Simulation summary

formula  space group  method  result  measured
Hg2GeSe4  I-4  r2SCAN+rVV10  density 7.09 g/cm³; energy above competing phases -15 meV/atom; cohesive energy 2.61 eV/atom  density = 7.09 g/cm³ (tetragonal, low-temperature modification, direct experimental density, not X-ray)
PbPtTe  Pca21  DFT (r2SCAN)  density 11.88 g/cm³; energy above competing phases 6 meV/atom; cohesive energy 4.01 eV/atom; states at Fermi level 0.17 per eV per atom  -
CoF4  Cmce  r2SCAN+U  density 3.67 g/cm³  -
EuGe2-type calcium disilicide  -  DFT (r2SCAN)  density 2.49 g/cm³; cohesive energy 4.22 eV/atom; states at Fermi level 0.159 per eV per atom  CaSi2 (R-3m): density = 2.5 g/cm³ (298 K)